an N dangling bond (backed by two Si) with S in place of the N near the interface of Si4O5N2 on Si(001) (4.5 Å into the amorphous Si4O5N2 from interface 2) was studied in HSE (remark: one site in one model; not checked against measurements), where its passivation reaction energy (negative if exothermic) exchanging atoms with orthorhombic S8 and N2 molecules (Fermi level at mid-gap of Si) equals -1.11 eV.

Within r²SCAN, an N dangling bond (backed by three Ga) with S in place of the N near the interface of Al2O3 on Al0.25Ga0.75N(0001) (1.2 Å inside Al0.25Ga0.75N from interface 2, Al2O3/Al0.25Ga0.75N on the (000-1) N face) (remark: one site in one model; not checked against measurements) is found to have a passivation reaction energy (negative if exothermic) exchanging atoms with orthorhombic S8 and N2 molecules (Fermi level at mid-gap of Al0.25Ga0.75N) of -1.65 eV.